wurtzite GaN in P63mc, interstitial Co, charge +1, spin 1, about C3v symmetry, nucleus: Ga with 4 N at 1.94 to 1.97 Å, 3.98 Å from the atom with the most spin, mean of 3 alike
functional: DD-PBE0 on HSE06 geometries
⁶⁹Ga quadrupole coupling constant: 8.14 MHz
site spin magnetisation (Voronoi-cell integration): 0.005 electrons

monoclinic Ga₂O₃, Na_Ga, charge -1, spin 1/2, on the Ga site with 6 O at a mean 2.00 Å, about C1 symmetry, nucleus: Ga with 4 O at 1.81 to 1.90 Å, 1.9 Å from the atom with the most spin
functional: PBEsol on HSE06 geometries
⁶⁹Ga quadrupole coupling constant: 18.5 MHz
site spin magnetisation (Voronoi-cell integration): -0.003 electrons

monoclinic GaInO₄Zn in P2/m, Oᵢ-Hᵢ complex, Ga and Zn ordered in rows, charge 0, spin 1/2, about C1 symmetry, nucleus: Ga with 5 O at 1.84 to 2.17 Å, 3.58 Å from the atom with the most spin
functional: r²SCAN on HSE06 geometries
remark: this charge is never the stable one
⁶⁹Ga quadrupole coupling constant: 12.1 MHz
site spin magnetisation (Voronoi-cell integration): 0.001 electrons